Simulation summary

initially adsorbate-free (10-10) face of β-Si3N4 following replacement of nitrogen by oxygen (2 N out and 3 O in per event, 2.3 events/nm²), A = 1.32 nm² per surface cell by HSE06//r2SCAN+rVV10 (remark: a rebuilt layer, which a real surface needn't reach) -> ΔV_vac relative to the unmodified surface, referenced to the bulk-like potential in the slab interior -0.27 eV
H-adsorbed Si(111) (θ = 15.6 H/nm², clean starting surface: 2×2 with adatoms and rest atoms), A = 1.53 nm² per surface cell by rev-vdW-DF2//r2SCAN+rVV10 (remark: a rebuilt layer, which a real surface needn't reach; r2SCAN+rVV10 missed its lab check on level shifts) -> ΔV_vac relative to the unmodified surface, referenced to the bulk-like potential in the slab interior -0.14 eV
amorphous HfO2 with 1.7 Cl per nm² put in place of OH, relative to a starting surface with 6.7 OH per nm², A = 1.20 nm² per surface cell by RPBE//r2SCAN+rVV10 (remark: a rebuilt layer, which a real surface needn't reach; one patch of a glass that a learned potential made) -> ΔV_vac relative to the unmodified surface, referenced to the bulk-like potential in the slab interior 0.57 eV
(10-10)-oriented wurtzite ZnO with 1.5 HF/nm² adsorbed on a previously adsorbate-free surface, A = 1.34 nm² per surface cell by RPBE//r2SCAN+rVV10 -> ΔV_vac relative to the unmodified surface, referenced to the bulk-like potential in the slab interior 0.59 eV
rearranged form of fluorinated rutile TiO2(110), with terminal F and bridging F, after replacing 5.2 O per nm² by 2 F each, A = 1.15 nm² per surface cell by HSE06//r2SCAN+rVV10 (remark: a rebuilt layer, which a real surface needn't reach; sensitive to the slab's thickness) -> ΔV_vac relative to the unmodified surface, referenced to the bulk-like potential in the slab interior 0.44 eV
α-cristobalite SiO2(101) featuring 4.9 non-geminal silanols per nm², after F-for-OH exchange of 2.5 per nm², A = 1.63 nm² per surface cell by rev-vdW-DF2//r2SCAN+rVV10 -> ΔV_vac relative to the unmodified surface, referenced to the bulk-like potential in the slab interior 0.39 eV
hydroxylated monoclinic ZrO2(-111), with 4.5 bridging OH per nm², after replacing 3.0 OH per nm² by F, A = 1.33 nm² per surface cell by RPBE//r2SCAN+rVV10 -> ΔV_vac relative to the unmodified surface, referenced to the bulk-like potential in the slab interior 0.40 eV
fluorinated bixbyite In2O3(111), with 3.4 bridging F per nm², after replacing 3.4 O per nm² by 2 F each, 1.78 nm² cell by r2SCAN+rVV10 (remark: a rebuilt layer, which a real surface needn't reach) -> ΔV_vac relative to the unmodified surface, referenced to the bulk-like potential in the slab interior 0.30 eV